Compound & Space group & System & Method & Remark & Result \\
\hline
ordered Hf0.2Zr0.8N & I4/m & - & revPBE & - & elastic modulus C33 501.1 GPa; elastic modulus C44 115.9 GPa; ν_VRH 0.248; vL (polycrystal) 7.178 km/s; transverse sound velocity vt of the polycrystalline aggregate 4.156 km/s; θD from elastic constants 595.7 K \\
HfNbN2 & P-3m1 & on the lattice of HfZrN2 & DFT-PBEsol & doubtful & density of states N(E) averaged over approximately EF ± 0.2 eV 0.234 states/eV per atom \\
CSiO4 & F-43m & - & DFT-PBEsol & - & cell volume per atom 13.3 Å³/atom \\
PbSe & - & sheet, +0.5% uniaxial strain in its plane, at right angles to a shortest lattice vector & GFN1-xTB (tight binding) & without LO-TO splitting & highest optical phonon frequency at Γ 200 cm^-1 \\
AuAlS2 & R3m & - & PET-OMat-S (machine-learned potential) & - & lowest q = 0 optical phonon frequency ν_opt (minus sign if imaginary) 61.50 cm^-1 \\
Cs2LaYZn2Te6 & C2/m & - & PET-OMat-S (machine-learned potential) & - & cell volume per atom 39.2 Å³/atom \\
HfZr2TaO8 & Amm2 & - & DFT-r2SCAN & doubtful: a missing or small moment may come from starting with too little spin, or none & density of states N(E) averaged over approximately EF ± 0.4 eV 0.332 states/eV per atom \\
TiCo2Al & P4/mmm & -1.5% uniaxial strain along [001] & DFT (LDA) & - & cell volume per atom 11.5 Å³/atom \\
Ca4Co3F14 & P-62m & - & PBE+U & - & highest spin magnetic moment among all atomic sites 2.780 Bohr magnetons \\
AgCuSnSe3 & Cm & +1.5% uniaxial strain along [100] & MACE-MPA-0 (machine-learned potential) & - & cell volume per atom 26.3 Å³/atom \\
FePtNi2 & Pmm2 & -4.5% biaxial strain in the (001) plane & DFT-PBE & - & density of states N(E) averaged over approximately EF ± 0.2 eV 0.878 states/eV per atom; spin polarisation in the vicinity of the Fermi level -55.46 %; highest spin magnetic moment among all atomic sites 2.963 Bohr magnetons; total energy per atom referenced to zero strain 50.37 meV atom⁻¹; average in-plane normal stress (+ tensile, − compressive) -15.36 GPa \\
SrCdPF & P4/nmm & - & r²SCAN0 & - & computed band gap Eg 2.97 eV \\
α-Ti & P63/mmc & at 8 GPa & DFT-r2SCAN & - & density of states N(E) averaged over approximately EF ± 0.2 eV 0.846 states/eV per atom; average Fermi velocity 3.311 10⁵ m/s \\
Sc2GaAlO6 & Cm & +0.75% uniaxial strain along [100] & SevenNet-0 (machine-learned potential) & - & cell volume per atom 11.3 Å³/atom \\
Ge2NCl & - & two-dimensional structure, +2% biaxial strain in its plane & DFT (LDA) & - & E_vac − E_CBM 4.24 eV \\
TaVO5 & P21/m & - & r²SCAN+rVV10 & - & electron effective mass 2.82 m_e \\